Compound; Symmetry; Theory; Bulk modulus B_0 [GPa]
Al3Zr10N16; R-3m; r2SCAN meta-GGA; 219
TiW3N6; P63/mcm; r2SCAN meta-GGA; 239
CoNiPt; Ama2; r2SCAN meta-GGA; 226
Nb2CuZn3Ga2; Fmmm; r2SCAN meta-GGA; 145